Computed values

Compound	Case	Functional	Scissile Cl–C bond length in the transition structure [Å]	Lower-bound value of the transition structure's imaginary frequency [cm⁻¹]
clean GaSb(110) surface	etch step CH3Cl(g) → CH3 (on 1 Sb) + Cl (on 1 Ga) (CH3Cl breaking its C-Cl bond), 1.58 nm² cell	r²SCAN+rVV10	2.17	409